Calculated properties

According to TASK, IrSI (F-43m) has an excess of the minimum direct energy gap over E_g (DFT, TASK functional) of 0.00 eV.